DFT results

cubic Co<sub>4</sub>Sb<sub>3</sub>SnTi<sub>4</sub> (space group P-43m, #215) by r²SCAN → calculated band gap 0.00 eV
triclinic Hf<sub>5</sub>O<sub>12</sub>Ti (space group P1, #1) by r²SCAN → heat of formation -3.62 eV per atom